Calculated properties

According to DD-RSH-CAM, as a correction to r2SCAN+rVV10, the (0001) surface of TlIn₂Ga₂O₆(AsO₄) [R3̄, no. 148] has an ionisation energy by DD-RSH-CAM of 12.27 eV and an electron affinity by DD-RSH-CAM of 8.65 eV.